bixbyite In2O3 (Ia-3), Cu on In's site, charge 0, spin 1, on the In site with 6 O at a mean 2.18 Å, about S6 symmetry, nucleus: O with 1 Cu at 2.06 Å and 3 In at 2.16 to 2.22 Å, 2.06 Å from the atom with the most spin, mean of 6 alike
functional: r2SCAN on HSE06 geometries
nuclear quadrupole coupling constant of ¹⁷O: -3.00 MHz
atomic spin population (Voronoi partitioning): 0.154 electrons

monoclinic HfO2 (#14), vacancy–Sn defect pair (V_O–Sn_Hf), charge +1, spin 1/2, on the O site with 3 Hf at a mean 2.08 Å, about C1 symmetry, nucleus: O with 4 Hf at 2.10 to 2.34 Å, 4.15 Å from the atom with the most spin
functional: r2SCAN on HSE06 geometries
remark: this charge is never the stable one
nuclear quadrupole coupling constant of ¹⁷O: -1.22 MHz
atomic spin population (Voronoi partitioning): 0.030 electrons